Calculated properties

Within TPSS, AlBNAs (Pmm2) (at a pressure of 8 GPa) is found to have a DOS within ~0.2 eV of E_F of 0.185 states/eV per atom and a mean magnitude of the group velocity on the Fermi surface of 8.629 10⁵ m/s.

Within LDA, SnSi3 (P-4m2) ((001) in-plane biaxial strain of +1.5%) is found to have a mean atomic volume of 23 Å³/atom.

Within PBE+D3(BJ), AlBNP (P-6m2) is found to have a ΔE_f of -0.5 eV/atom.

Within LDA, GaP (R-3m) (remark: doubtful) is found to have a static ε_r of 14. When GaP (cubic, F-43m) is measured, the static permittivity is 11.1.

Within PBEsol, KCuO (F-43m) (at the lattice parameters of KNaO) is found to have a calculated band gap E_g of 0.0 eV.

tetragonal perovskite SrSnO3 was studied in LDA (remark: doubtful: it includes the strain energy of another functional's geometry), where its relative energy E_rel (reference: Pnma structure) equals 11.38 meV per atom.

HfSiO4 (I-4m2) ((001) in-plane biaxial strain of -1.5%) was studied in GW (G0W0@PBE), where its calculated band gap E_g equals 6.2 eV. Measurements on unstrained HfSiO4 (amorphous) find a band gap of 6.0 eV.

HgZnS2 (P3m1) (at a pressure of 1 GPa) was studied in Stillinger-Weber (force field), where its minimum optical phonon frequency ω_min at the Γ point (imaginary modes negative) equals 77.97 cm⁻¹.

Within PBEsol, MnFeAs (P-62m) (+2% (0001) biaxial strain, out-of-plane dimension fixed) is found to have a DOS within ~0.2 eV of E_F of 0.635 states/eV per atom, a DOS spin polarization near E_F of -49.85 % and a highest spin moment of any atom of 3.020 μ_B. Experiment gives unstrained MnFeAs (Cu2Sb type, P4/nmm) an ordered moment of 3.6 μB (for Mn, M(II) site, mainly Mn).

PtHgIn (P3m1) ((0001) in-plane biaxial strain of -1.2%) was studied in rSCAN, where its DOS within ~0.2 eV of E_F equals 0.373 states/eV per atom.

Ni3Pd (P-3m1) was studied in PBEsol, where its ΔE_f equals 0.1 eV/atom.

Within MACE-MPA-0 (machine-learned potential), GeVCSn (Pmm2) (remark: doubtful: it relaxed to a cell whose proportions differ from the given one's by over 8%; without LO-TO splitting) is found to have a top zone-centre optical mode of 480 cm⁻¹.